Simulation summary

Task: estimate the transition-state theory on rev-vdW-DF2//r²SCAN+rVV10 result for tricarbonyl(trimethylenemethane)ruthenium adsorbed on a full inhibitor layer of 1,2,4-triazole (bound by triazole → C2H2N3* + ½ H2; 5.6 per nm²) on bare TiN(100) (1.78 nm² cell) (remark: not checked against measurements; with estimated vibrations).
Answer: log10 of the rate constant for non-dissociative desorption in s⁻¹ at 150 °C 12.4

Q: What does transition-state theory on rev-vdW-DF2//r²SCAN+rVV10 give for Mo(CO)6 adsorbed on a full inhibitor layer of 1,3-dimethylimidazol-2-ylidene (bound by IMe → C5H7N2* + ½ H2; 3.4 per nm²) on bare W(110) surface (1.48 nm² cell) (remark: not checked against measurements; with estimated vibrations)?
A: The log10 of the rate constant for non-dissociative desorption in s⁻¹ at 150 °C is 12.4.

Q: What does transition-state theory on ωB97M-V//r²SCAN+rVV10 give for trichloro(cyclopentadienyl)hafnium adsorbed on a full inhibitor layer of (dimethylamino)trimethylsilane (bound by SiMe3(NMe2) + H* → SiC3H9* + C2H7N; 2.8 per nm²) on non-crystalline SiO$_{2}$ with 4.1 surface OH groups per square nanometer (1.45 nm² cell) (remark: not checked against measurements; one patch of a glass that a learned potential made; the slab has a lower form; with estimated vibrations)?
A: The log10 of the rate constant for non-dissociative desorption in s⁻¹ at 150 °C is 10.9 and the log10 of the rate constant for non-dissociative desorption in s⁻¹ at 250 °C is 12.3.

Q: What does transition-state theory on r²SCAN+rVV10 give for HfCl4 adsorbed on a full inhibitor layer of butylphosphonic acid (bound by BuPO3H2 + OH* → PC4H10O3* + H2O; 5.4 per nm²) on non-crystalline Al$_{2}$O$_{3}$ with 7.2 surface OH groups per square nanometer (1.11 nm² cell) (remark: not checked against measurements; one patch of a glass that a learned potential made; the reference layer relaxed to a lower form; the slab has a lower form; with estimated vibrations)?
A: The log10 of the rate constant for non-dissociative desorption in s⁻¹ at 150 °C is 12.9.

Q: What does transition-state theory on r²SCAN+rVV10 give for tetrakis(dimethylamido)hafnium adsorbed on a full inhibitor layer of butylphosphonic acid (bound by BuPO3H2 → PC4H10O3* + ½ H2; 5.7 per nm²), less one molecule per cell, on bare Ru(0001) surface (1.57 nm² cell) (remark: not checked against measurements; the reference layer relaxed to a lower form; with estimated vibrations)?
A: The log10 of the rate constant for non-dissociative desorption in s⁻¹ at 150 °C is 12.9.

Task: estimate the transition-state theory on optB88-vdW//r²SCAN+rVV10 result for (diisopropylamino)silane adsorbed on a full inhibitor layer of butanethiol (bound by BuSH → C4H9S* + ½ H2; 6.1 per nm²), less one molecule per cell, on bare Cu(111) surface (1.48 nm² cell) (remark: not checked against measurements; with estimated vibrations).
Answer: log10 of the rate constant for non-dissociative desorption in s⁻¹ at 150 °C 10.1, log10 of the rate constant for non-dissociative desorption in s⁻¹ at 250 °C 11.6 and log10 of the rate constant for non-dissociative desorption in s⁻¹ at 350 °C 12.5

Q: What does transition-state theory on optB88-vdW//r²SCAN+rVV10 give for Mo(CO)6 adsorbed on Si(100)-(2×1), with one OH and one H on each dimer, and every OH on the same side of the row (1.18 nm² cell) (remark: not checked against measurements)?
A: The log10 of the rate constant for non-dissociative desorption in s⁻¹ at 150 °C is 11.0, the log10 of the rate constant for non-dissociative desorption in s⁻¹ at 250 °C is 12.2 and the log10 of the rate constant for non-dissociative desorption in s⁻¹ at 350 °C is 12.9.

Task: estimate the transition-state theory on HSE06-D3(BJ)//r²SCAN+rVV10 result for tetrakis(dimethylamido)hafnium adsorbed on a full inhibitor layer of butanoic acid (bound by nPrCOOH + NH2* → C4H7O2* + NH3; 4.3 per nm²), less one molecule per cell, on amorphous Si3N4 with 4.3 NH2 and 4.3 NH per nm² (1.16 nm² cell) (remark: not checked against measurements; one patch of a glass that a learned potential made; the slab has a lower form; with estimated vibrations).
Answer: log10 of the rate constant for non-dissociative desorption in s⁻¹ at 150 °C 11.6

Q: What does transition-state theory on ωB97M-V//r²SCAN+rVV10 give for H2 adsorbed on amorphous Ta$_{2}$O$_{5}$ at 4.7 OH per nm² with surface O-MoF$_{5}$* formed via O-H* + MoF$_{6}$ → O-MoF$_{5}$* + HF (1.27 nm² cell) (remark: not checked against measurements; one patch of a glass that a learned potential made; the precursor's own reaction is doubtful; the slab has a lower form)?
A: The log10 of the rate constant for non-dissociative desorption in s⁻¹ at 150 °C is 12.9, the log10 of the rate constant for non-dissociative desorption in s⁻¹ at 250 °C is 12.9, the log10 of the rate constant for non-dissociative desorption in s⁻¹ at 350 °C is 12.8 and the log10 of the rate constant for non-dissociative desorption in s⁻¹ at 450 °C is 12.8.